Simulation summary

When an O atom (bonded to 2 In, 1 Ga and 1 Zn; 2.94 Å from the defect) at an O vacancy holding one H (charge +1; as H on metal; the missing O was bonded to 3 In and 1 Zn; nearest metals Zn at 2.1 Å, In at 2.1 Å, In at 2.6 Å, In at 2.8 Å and Ga at 3.0 Å) in amorphous InGaZnO4 is calculated with HSE06 on r²SCAN geometries (remark: such values missed their lab check; a learned potential made the glass; the structure isn't a minimum in HSE06), the quadrupole coupling C_Q of ¹⁷O is 2.16 MHz.